Calculated properties

compound  case  method  remark  core-level Al 2p3/2 binding energy (from the vacuum level of the adsorbate-free surface, calibrated to one measured line) [eV]
a-Al2O3 (7.2 F/nm²)  surface Al atom (bonded to 2 F and 2 O, and to Cl of the adsorbate; 0.1 Å below the adsorbate-free surface's top heavy atom) beside intact adsorbed BCl3, coverage 0.90 per nm²  PBEsol ΔSCF on r²SCAN+rVV10 geometries  its lab check passed, but had no case like this; one small patch, and a learned potential made the glass; the surface is metastable, as it has a lower form; partly dissociated, with a bond stretched by over 18%; its calibration, in a metal, may not carry over; at best metastable, as a reacted form is lower; a bond of the surface opens  81.02